Simulation summary

| Formula | Space group | Theory | Formation energy per atom [eV per atom] |
|---|---|---|---|
| Ag2Zn3Al4 | P3m1 | r2SCAN meta-GGA | 0.06 |
| Rb2Na2BaF7 | C2/m | r2SCAN meta-GGA | -2.97 |
| Pd12Ag3Ge | P4/mmm | r2SCAN meta-GGA | -0.10 |
| Y6Rh2AuTe3 | C2/m | r2SCAN+rVV10 | -1.17 |